{"formula": "the gas-phase ion-pair formation e⁻ + Zr(O)H2 → ZrH2⁺ + O⁻ + e⁻", "xc": "r2SCAN-D4//ωB97X-D3(BJ)", "remark": "not checked against measurements", "0 K thermochemical threshold energy [eV]": 13.52}